Calculated properties

1. low-density amorphous structure of InGaZnO₄ at 4.75 grams per cubic centimetre, Zn atom (bonded to 4 O at 1.87 to 2.11 Å), defect-free, quenched sample 3: r²SCAN (remark: such values missed their lab check; a learned potential made the glass) C_Q (e²qQ/h) of ⁶⁷Zn -28.0 MHz, EFG tensor asymmetry 0.45